Simulation summary

crystal	case	method	remark	result
otherwise adsorbate-free Si(001) 2×1 surface with one Sb atom in the subsurface directly under the adsorption site	reaction Cl* + H* → HCl(g) (recombinative desorption) at neighbouring atoms of two dimers in one row (Si-Cl and Si-H), surface supercell of 2.36 nm²	transition-state theory on r2SCAN+rVV10	this method missed its lab check on barriers; the products lie above the transition state; the saddle may be that of another motion	log₁₀ of the first-order rate constant for barrier crossing at 400 °C, in s⁻¹ -5.5; log₁₀ of the first-order rate constant for barrier crossing at 600 °C, in s⁻¹ -1.1; log₁₀ of the first-order rate constant for barrier crossing at 800 °C, in s⁻¹ 1.7; log₁₀ of the first-order rate constant for barrier crossing at 1000 °C, in s⁻¹ 3.6
clean Mo(110)	triethylaluminium adsorbed on a full inhibitor layer of aniline (bound by aniline → C6H6N* + ½ H2; 2.6 per nm²), less one molecule per cell,, at a gas pressure of 10 Pa, in a 1.54 nm² simulation cell	transition-state theory on r2SCAN+rVV10	not checked against measurements; with estimated vibrations	log10 θ_mol,eq (fractional, non-reactive) at 250 °C 0.0